With DFT (r2SCAN), we obtain for K3RbF4 [Cmmm] a formation energy from the elements of -2.91 eV per atom.
Calculations on Zr2PdN [#160] with DFT (r2SCAN) yield an atomic volume of 15.7 Å^3/atom.